DFT results

Crystal & Space group & System & Theory & Remark & Formation energy per atom [eV/atom] & measured \\
\hline
karrooite (magnesium dititanate) & Cmcm, No. 63 & - & GGA-PBEsol & doubtful: it includes the strain energy of another functional's geometry & -3.11 & formation enthalpy -2509.3 kJ/mol (298 K, solution calorimetry) \\
tetragonal SrZrO3 & I4/mcm & - & GGA-PBE & - & -3.25 & SrZrO3 (Pnma): formation enthalpy -1767.3 kJ/mol (298 K) \\
tetragonal Cs$_2$RbGa$_9$ & I-4m2, No. 119 & - & GGA-PBE & - & -0.16 & - \\
K3RbTa4O12 & C2 & - & GGA-PBEsol & - & -2.71 & - \\
tetragonal TiNbN$_2$ & I4$_1$/amd, No. 141 & - & PET-OMat-S (machine-learned potential) & - & -1.35 & - \\
monoclinic NbW$_3$Se$_2$S$_2$Te$_4$ & Pm, No. 6 & - & LDA & doubtful: it includes the strain energy of another functional's geometry & -0.47 & - \\
BiSbSTe$_2$ & - & ultrathin sheet & r²SCAN & - & -0.24 & - \\
monoclinic hafnium germanate & Pc, No. 7 & - & LDA & doubtful: it includes the strain energy of another functional's geometry & -2.96 & - \\
Ge2Sb2Se2TeS2 & Cm & - & SevenNet-0 (machine-learned potential) & - & -0.19 & - \\
trigonal HfSn$_3$O$_8$ & P3m1, No. 156 & - & GGA-PBE & - & -1.69 & - \\
arsenic triselenide & - & ultrathin sheet & MACE-MPA-0 (machine-learned potential) & doubtful: it relaxed to a cell whose proportions differ from the given one's by over 8% & -0.13 & - \\
ε-FeSi & P213 & - & GGA-PBEsol & - & -0.61 & formation enthalpy -78.659 kJ/mol (298 K) \\
orthorhombic CuInAl & Fmmm, No. 69 & - & PET-MAD-S 1.6 (machine-learned potential) & - & 0.01 & - \\
orthorhombic ScGaN$_2$ & Pmmn, No. 59 & - & PET-OMat-S (machine-learned potential) & - & -0.97 & - \\
monoclinic NbWS$_2$Se$_2$ & Cm, No. 8 & - & PBE+D3(BJ) & - & -0.89 & - \\
cubic Cu$_3$AgI$_4$ & P-43m, No. 215 & - & GGA-PBEsol & - & -0.29 & - \\
hexagonal Al$_4$As$_3$P & P6$_3$mc, No. 186 & - & LDA & doubtful: it includes the strain energy of another functional's geometry & -0.50 & - \\
monoclinic Sc$_4$AlInN$_6$ & Cm, No. 8 & - & PET-MAD-S 1.6 (machine-learned potential) & - & -1.65 & - \\
orthorhombic RhCo & Amm2, No. 38 & - & MACE-MPA-0 (machine-learned potential) & - & 0.06 & - \\
trigonal Zn$_2$SeTe & P3m1, No. 156 & - & PET-MAD-S 1.6+D3(BJ) (machine-learned potential) & - & -0.68 & - \\
orthorhombic CoPtGe$_2$ & Pmn2$_1$, No. 31 & - & revPBE & doubtful: it includes the strain energy of another functional's geometry & -0.32 & - \\
spinel zirconium(IV) nitride & - & - & revPBE & - & -1.64 & - \\
rhombohedral Mg$_6$P$_3$BrCl$_2$ & R32, No. 155 & - & GGA-PBE & - & -0.84 & - \\
rhombohedral Co$_6$PdPtSi$_8$ & R3, No. 146 & - & MACE-MPA-0 (machine-learned potential) & - & -0.52 & - \\